formula	space group	theory	result
GeSe	R3m, No. 160	rVV10	Hill shear modulus 22.24 GPa; E_Hill 55.74 GPa; elastic tensor component C11 91.59 GPa; elastic tensor component C12 26.28 GPa; elastic tensor component C13 24.52 GPa; elastic tensor component C33 37.62 GPa
O4RuV	P21/c, No. 14	DFT (PBEsol)	heat of formation -1.65 eV atom⁻¹